First-principles data

crystal; symmetry; system; theory; remark; result
BaCa2CdInZn2; #160; -; HSE06; -; electronic DOS in a window of about ±0.2 eV centered on the Fermi energy 0.509 states/eV per atom
intermetallic MgZrPd2; #225; -; LDA; -; "electronic DOS in a window of about ±0.2 eV centered on the Fermi energy 0.637 states/eV per atom; ⟨vF⟩ 5.117 10⁵ m/s; G_VRH 40.03 GPa; Young's modulus (Voigt–Reuss–Hill average) 110.1 GPa; elastic stiffness c11 180.5 GPa; elastic stiffness c12 130.0 GPa"
intermetallic V2Re7; #164; (0001) plane strained biaxially by -2.4%, remaining dimensions unchanged; LDA (VWN); -; electronic DOS in a window of about ±0.2 eV centered on the Fermi energy 0.791 states/eV per atom
FeCo2Rh; I4/mmm; -; GGA-PBEsol; -; "electronic DOS in a window of about ±0.2 eV centered on the Fermi energy 1.532 states/eV per atom; ⟨vF⟩ 2.396 10⁵ m/s; degree of spin polarisation around EF -6.15 %; maximum atom-resolved spin moment 2.546 μB; energy difference ΔE with respect to the I-4m2 phase 2.72 meV/atom"
yttrium gold silicide (YAu3Si2); #191; -; GGA-PBEsol; -; electronic DOS in a window of about ±0.2 eV centered on the Fermi energy 0.424 states/eV per atom
intermetallic Rh5Sn3; #65; -; HLE17; -; electronic DOS in a window of about ±0.2 eV centered on the Fermi energy 0.667 states/eV per atom
hafnium niobium germanide (Hf2NbGe2); #127; -; GGA-PBEsol; -; "electronic DOS in a window of about ±0.2 eV centered on the Fermi energy 0.438 states/eV per atom; G_VRH 103.8 GPa; Young's modulus (Voigt–Reuss–Hill average) 256.2 GPa; elastic stiffness c11 307.5 GPa; elastic stiffness c12 100.5 GPa; elastic stiffness c13 99.52 GPa"
TiTaIrNi5; Pmm2; -; LDA; doubtful; electronic DOS in a window of about ±0.2 eV centered on the Fermi energy 0.466 states/eV per atom
indium palladium telluride (InPd6Te); #123; -; r²SCAN; -; electronic DOS in a window of about ±0.2 eV centered on the Fermi energy 0.460 states/eV per atom
WMoNi2; P4/mmm; -; HSE06; -; electronic DOS in a window of about ±0.2 eV centered on the Fermi energy 0.585 states/eV per atom
orthorhombic osmium diboride; #59; -; optPBE-vdW; -; electronic DOS in a window of about ±0.2 eV centered on the Fermi energy 0.210 states/eV per atom
bismuth tantalum selenide (BiTaSe4); #12; with the lattice vectors of BiTaS4; MS0; -; electronic DOS in a window of about ±0.2 eV centered on the Fermi energy 0.187 states/eV per atom